Within PBEsol, InGaAsSb (space group R3m) is found to have a lowest ω_opt(Γ) (< 0 if imaginary) of 42.32 cm-1.

rubidium silver bismuth chloride (Rb2AgBiCl6) (space group P4/mmm) was studied in PBE, where its lowest ω_opt(Γ) (< 0 if imaginary) equals 11.58 cm-1.

Within PBEsol, ScAlN2 (space group C2/m) (ε_biax = +0.8% in the (010) plane) is found to have a lowest ω_opt(Γ) (< 0 if imaginary) of 185.8 cm-1 and a relative permittivity ε_r (electronic contribution, averaged over directions) of 8.127.

Al4Ge (space group R-3m) was studied in MACE-MPA-0 (machine-learned potential), where its lowest ω_opt(Γ) (< 0 if imaginary) equals -42.89 cm-1.

Ge3C (space group P3m1) was studied in PBEsol, where its lowest ω_opt(Γ) (< 0 if imaginary) equals 62.78 cm-1.

Within PET-OMAD-S (machine-learned potential), ZrTiCu2 (space group Amm2) is found to have a lowest ω_opt(Γ) (< 0 if imaginary) of 116.7 cm-1.

Na3As-type Rb3As (space group P63/mmc) was studied in r2SCAN, where its lowest ω_opt(Γ) (< 0 if imaginary) equals 35.85 cm-1.

Within PBEsol, Sc4AlN5 (space group R-3m) is found to have a lowest ω_opt(Γ) (< 0 if imaginary) of 127.7 cm-1.

Mg2AsH (space group P4/mmm) was studied in PET-OMAD-S (machine-learned potential), where its lowest ω_opt(Γ) (< 0 if imaginary) equals 98.07 cm-1.

Within PBE, In2NP (space group P3m1) is found to have a lowest ω_opt(Γ) (< 0 if imaginary) of 60.77 cm-1.

Within PBEsol, HfRh3 (space group Pm-3m) (ε_biax = -2.4% in the (001) plane) is found to have a lowest ω_opt(Γ) (< 0 if imaginary) of 133.7 cm-1.

Within r2SCAN, an atomically thin sheet of tantalum disulfide (TaS2) is found to have a lowest ω_opt(Γ) (< 0 if imaginary) of 213.0 cm-1.

Hf2Zr3Ti3Si8 (space group Pmm2) was studied in PET-MAD-S 1.6 (machine-learned potential), where its lowest ω_opt(Γ) (< 0 if imaginary) equals -95.66 cm-1.

Within GFN1-xTB (tight binding), GeSi3 (space group R3m) (ε_biax = -2.4% in the (0001) plane) is found to have a lowest ω_opt(Γ) (< 0 if imaginary) of 77.50 cm-1.

Within GFN1-xTB (tight binding), an atomically thin sheet of molybdenum diselenide (MoSe2) (uniaxial ΔL/L_0 = -1.2% along the in-plane direction orthogonal to a shortest lattice vector) is found to have a lowest ω_opt(Γ) (< 0 if imaginary) of 140.1 cm-1.

Within PBE, Ca2SnTiO6 (space group P4/mmm) is found to have a lowest ω_opt(Γ) (< 0 if imaginary) of -166.8 cm-1.

Within r2SCAN, SnWO5 (space group Pmc21) (+2% strain along the [001] axis, no transverse cell relaxation) is found to have a lowest ω_opt(Γ) (< 0 if imaginary) of 38.80 cm-1, a relative permittivity ε_r (electronic contribution, averaged over directions) of 3.520 and a directionally averaged long-wavelength refractive index of 1.876.

cubic rhenium trioxide (uniaxial [001] strain of +2%) was studied in PBEsol, where its lowest ω_opt(Γ) (< 0 if imaginary) equals 318.6 cm-1.

Within MACE-MPA-0 (machine-learned potential), CdSiNSb (space group P3m1) (+1.5% uniaxial strain along [1-100]) is found to have a lowest ω_opt(Γ) (< 0 if imaginary) of 65.59 cm-1.

Within PBEsol, Cs3Sr (space group Pm-3m) is found to have a lowest ω_opt(Γ) (< 0 if imaginary) of 32.38 cm-1.

wurtzite AlSb (space group P63mc) was studied in PBE, where its lowest ω_opt(Γ) (< 0 if imaginary) equals 47.70 cm-1.

Within PET-OMat-S (machine-learned potential), Ta2NbGe3 (space group P-3m1) is found to have a lowest ω_opt(Γ) (< 0 if imaginary) of 74.37 cm-1.

Y2ScAlO6 (space group P-6m2) (at p = 3 GPa) was studied in PBEsol, where its lowest ω_opt(Γ) (< 0 if imaginary) equals 102.6 cm-1, its relative permittivity ε_r (electronic contribution, averaged over directions) equals 4.085, its directionally averaged long-wavelength refractive index equals 2.021 and its optical birefringence (extraordinary minus ordinary) equals -0.020.

Ga3P2Sb (space group P3m1) was studied in PET-OMat-S (machine-learned potential), where its lowest ω_opt(Γ) (< 0 if imaginary) equals 48.30 cm-1.